formula, space group, system, theory, remark, result, experimental value
Cu2UP2O10, No. 12, -, HSE06, -, computed direct band gap 3.854 eV; m_h* (harmonic average over directions) 1.773 mₑ; maximum local spin moment 0.785 μB, -
C6H5FN2, No. 2, -, HSE06+D3(BJ), -, computed direct band gap 4.728 eV, -
C3H9ClSn, No. 11, at 1 GPa, r²SCAN+D3(BJ), -, computed direct band gap 5.284 eV, -
Al3Ga2AsSb4, No. 8, +1% [010] uniaxial strain, PBEsol, -, computed direct band gap 0.394 eV, -
tetragonal zirconium dioxide, -, strained +1.5% in shear between [100] and [001], HSE06, -, computed direct band gap 5.835 eV; energy difference ΔE with respect to the unstrained lattice 0.231 meV/atom; shear stress component 0.446 GPa, "ZrO2 (tetragonal, P42/nmc): smallest direct gap = 5.87 eV (film, nanostructure, 5 nm layers in Al2O3 nanolaminate, Al2O3 absorption subtracted, optical transmission and reflection)"
C8H6S2, No. 14, strained +3.6% in shear between [001] and [010], SCC-DFTB+LJ (tight binding), -, computed direct band gap 2.616 eV, -
Mo3WS2Se4Te2, No. 156, -, LDA, doubtful: the gap is so narrow that the bands may be crossed or inverted, computed direct band gap 0.154 eV, -
RhBiSe, P213, at 6 GPa, B3PW91, -, computed direct band gap 1.695 eV; median of the optical transition energies 3.334 eV, -